DFT results

C₃₀H₈F₁₀N₄ (#2)
functional: r²SCAN+rVV10
mean C Bader volume: 9.0 Å^3
mean H Bader volume: 6.2 Å^3
mean N Bader volume: 13.2 Å^3
mean F Bader volume: 14.8 Å^3

CeBiOSe₂ (#129)
functional: r2SCAN
Ce spin moment magnitude (with SOC): 0.77 Bohr magnetons

Mg₁₄HfSn (#38)
functional: r2SCAN
average net Bader charge per Mg atom: 0.51 e
average net Bader charge per Hf atom: -3.85 e
average net Bader charge per Sn atom: -2.56 e

Mg₂Pd₈In (#12)
functional: r2SCAN
density of states at the Fermi level: 0.32 per eV per atom

Ti11Ir4Zn9 (Cmmm)
functional: r2SCAN
mean Ti Bader volume: 11.3 Å^3
mean Ir Bader volume: 22.3 Å^3
mean Zn Bader volume: 17.9 Å^3

C₁₆H₂₀AuN₄NaO₄S₆ (#2)
functional: r²SCAN+rVV10
mean S Bader volume: 23.9 Å^3

Ca2CuPdN2 (Pmmm)
functional: r2SCAN
remark: metallic, and in good metals electrons carry most of the heat
ratio of bulk modulus to shear modulus: 2.07
longitudinal elastic wave velocity (v_l): 5.93 km s⁻¹
transverse elastic wave velocity v_t: 3.21 km s⁻¹
average sound velocity: 3.59 km s⁻¹
Debye temperature T_D: 425 K
minimal lattice thermal conductivity (k_min): 1.1 W/m-K

TaNb14Ga (P4/mmm)
functional: r2SCAN
absorption cross section per particle volume (C_abs/V) for a small sphere immersed in water, 400 to 700 nm: 14 μm²/μm³
absorption cross section per particle volume (C_abs/V) for a small sphere immersed in water, 700 to 1350 nm: 3.2 μm²/μm³